Within LAK on r²SCAN geometries, a Ga atom (bonded to 5 O; to 4 O without the defect; 3.96 Å from the defect) at an O vacancy (charge +2; the missing O was bonded to 1 In, 1 Ga and 1 Zn; nearest metals Zn at 2.0 Å, In at 2.3 Å, Ga at 2.9 Å, Zn at 3.2 Å and Ga at 3.3 Å) in amorphous InGaZnO4 of low density (4.75 g/cm³) (remark: such values missed their lab check; a learned potential made the glass; the sign means little, as η is near 1) is found to have a NQCC C_Q for Ga-71 of -27.7 MHz.